DFT results

- monoclinic SrLaAgZn in Pm, no. 6: PET-MAD-S 1.6 (machine-learned potential) (remark: doubtful: it relaxed to a cell whose proportions differ from the given one's by over 8%) energy of mixing ΔE_mix (reference states: Sr₂AgZn and La₂AgZn, both in space group Amm2) 11.55 meV/atom